DFT results

When N on O's site next to Ta on Hf's site in monoclinic HfO2 (P21/c) (charge -1, spin 1/2, on the O site with 4 Hf at a mean 2.20 Å, about C1 symmetry, nucleus: O with 2 Hf at 2.01 to 2.14 Å and 1 Ta at 2.05 Å, 2.05 Å from the atom with the most spin) is calculated with r2SCAN on HSE06 geometries, the ¹⁷O C<sub>Q</sub> is -1.61 MHz and the net unpaired spin inside the atomic Voronoi polyhedron is 0.044 electrons.